{"compound": "baddeleyite (ZrO2)", "system": "Y–N defect pair (Y_Zr–N_O), q = -1, S = 1/2, 4-fold coordinated O site with a mean Zr–O distance of 2.21 Å, approximate C1 symmetry", "method": "DD-PBE0 on HSE06 geometries", "remark": "this charge is never the stable one", "total nitrogen spin population [electrons]": 0.81, "total oxygen spin population [electrons]": 0.17, "total yttrium spin population [electrons]": 0.03, "total zirconium spin population [electrons]": -0.01}